Within HSE06, a potassium dopant on a gallium site (K_Ga) in wurtzite gallium(III) nitride (space group P6₃mc, hexagonal) (charge -1, spin 1/2, about Cs symmetry, nucleus: K with 5 N at 2.33 to 3.12 Å, part of the defect, 2.33 Å from the atom with the most spin) (remark: the isotropic part lacks core polarization) is found to have a ³⁹K isotropic hyperfine coupling constant A_iso of 12.2 MHz and an anisotropic ³⁹K hyperfine constant b (A∥ = a + 2b) of 6.68 MHz.